Calculated properties

Ti2Rh in I4/mmm, In substituting for Rh, 20% In by SCAN => electronic density of states near the Fermi level (within about 0.4 eV) 0.621 states/eV per atom
Ca2PtGe2 in C2/m, Sn substituting for Ge (4-fold site), 1 in 12 by DFT-PBEsol => substitution energy 0.10 eV
orthorhombic BaAgO2 in Cmmm by DFT-r2SCAN => crystallographic density D_x 6.872 g/cm3, ⟨d_NN⟩ 2.306 Å, mean Ba–neighbor distance (8 nearest neighbors) 2.816 Å
rhombohedral ordered W1.5Mo1.5Al in R32 by DFT (LDA) => electronic density of states near the Fermi level (within about 0.2 eV) 0.451 states/eV per atom
monoclinic ordered AlP0.6As0.4 in C2, neutral P vacancy (V_P) (site 2 of 2), 30-atom supercell, referenced to the pure elements by r2SCAN+D3(BJ)-ATM (remark: doubtful: it includes the strain energy of another functional's geometry) => ΔE_f 4.69 eV
Ir4Rh5 in I4/mmm by DFT-HSE06 => electronic density of states near the Fermi level (within about 0.2 eV) 0.790 states/eV per atom
monoclinic Rh5Sn (0 1 0) in C2/m, film 3.9 angstroms in thickness by DFT-r2SCAN => WF 4.98 eV
hexagonal Ta2NbN3 in P6_3/mmc, neutral Ta vacancy (V_Ta), 48 atoms per supercell by HSE12 => electronic density of states near the Fermi level (within about 0.4 eV) 0.205 states/eV per atom
tetragonal BaAu2ZnIn (1 0 0) in I-4m2, film 4.5 angstroms in thickness by vdW-DF-cx => electronic density of states near the Fermi level (within about 0.2 eV) 0.548 states/eV per atom
orthorhombic SrCa2ZnO4 in Cmcm, Hg substitutional on Zn (Hg_Zn), substitution level 1/4 by HSEsol => computed widest DOS gap near the Fermi level E_F 3.703 eV, computed E_gap (HOMO-LUMO) 3.703 eV
Ru6CoAg in P4/mmm by r2SCAN+SOC => electronic density of states near the Fermi level (within about 0.4 eV) 1.231 states/eV per atom
tetragonal Ru2Al3 in I4/mmm, Ag substitutional on Ru (Ag_Ru), substitution level 1/10 by rVV10 => electronic density of states near the Fermi level (within about 0.4 eV) 0.262 states/eV per atom
monoclinic BaCa3Pd2O6 in C2 by DFT-HSE06 => computed E_g 2.18 eV
orthorhombic BaPd2Al5 in Immm by DFT-PBEsol => heat of formation -0.62 eV/atom
rhombohedral SrMg2ScAu4 in R-3m, neutral Au-on-Mg antisite defect (Au_Mg), 32 atoms per supercell by SOGGA => electronic density of states near the Fermi level (within about 0.4 eV) 0.509 states/eV per atom
monoclinic ZrCu7Al5 in Cm, neutral Al vacancy (V_Al) (next to 4 Al, 6 Cu and 2 Zr), 26 atoms per supercell by r2SCAN+SOC => electronic density of states near the Fermi level (within about 0.4 eV) 0.383 states/eV per atom
Mg2Cd2Se3Te in R3m by DFT-HSE06 => computed E_g 1.40 eV
TaNb2WCo8 in P3m1, Zr substituting for Nb (next to 12 Co, 1 Nb and 3 W), 1 in 6 by BEEF-vdW => electronic density of states near the Fermi level (within about 0.4 eV) 1.506 states/eV per atom
rhombohedral CaRuO3 in R-3c by DFT-PBEsol => electronic density of states near the Fermi level (within about 0.2 eV) 0.796 states/eV per atom, G_VRH 46.15 GPa, Young's modulus E in the Hill approximation 126.7 GPa, elastic stiffness constant C11 300.1 GPa, elastic stiffness constant C12 159.3 GPa, elastic stiffness constant C13 110.1 GPa
hexagonal Hf2MoN3 in P-6m2 by HISS => electronic density of states near the Fermi level (within about 0.4 eV) 0.349 states/eV per atom
monoclinic Hf5TiC2N4 in C2/m by PET-OMAD-S (machine-learned potential) => G_VRH 168.9 GPa, Young's modulus E in the Hill approximation 413.7 GPa, ν (Hill average) 0.224
SiO2 in I-42d, Au substituting for Si, 1 in 16 by DFT-r2SCAN => average distance from the dopant site to its 4 nearest neighbors 1.954 Å, relative change in volume per atom -1.106 %
hexagonal Mg2Cu3P (10-10) in P6_3/mmc, film 4.3 angstroms in thickness by HISS (remark: doubtful: it includes the strain energy of another functional's geometry) => γ_surf 1.05 J m⁻²
tetragonal Fe3CoAl4 in P4/mmm, Pb substitutional on Al (Pb_Al) (next to 4 Co and 4 Fe), substitution level 1/16 by DFT-PBEsol => substitution energy 3.11 eV
rhombohedral YAgAl4Ge2 (11-20) in R-3m, film 8.4 angstroms in thickness by DFT-HSE06 => computed E_g 0.00 eV
monoclinic W3SnS4Se4 in Pm, neutral Se vacancy (V_Se) (site 1 of 4), 24 atoms per supercell by rVV10 => electronic density of states near the Fermi level (within about 0.4 eV) 0.213 states/eV per atom
cubic HfCrRuAl (1 1 0) in F-43m, film 11.0 angstroms in thickness by mBEEF => computed E_g 0.00 eV
CdZn3S3Se in Amm2, neutral Zn-on-Cd antisite, 32-atom cell, from the pure elements by r2SCAN+D3(BJ) => ΔE_f -0.58 eV
monoclinic ordered Hg0.5Zn0.5Se (0 1 0) in Cm, film 10.3 angstroms in thickness by r2SCAN+rVV10 => VBM depth below vacuum 5.72 eV
WRu3 in I4/mmm by DFT-PBEsol => mean atomic volume 13.9 A^3/atom
tetragonal Mn5Si in P4/mmm by DFT-PBEsol => net spin moment 0.44 μB/atom
monoclinic Sc6Co3As2P in C2 by SevenNet-0 (machine-learned potential) => heat of formation -0.87 eV/atom